First-principles data

At the G₀W₀@r²SCAN, with spin-orbit coupling where it matters, averaged at 300 K, over all directions level, BeSiN2 (P-4m2) (start: r²SCAN, carriers: electrons) shows a mean G₀W₀ electron effective mass of 0.37 m_0.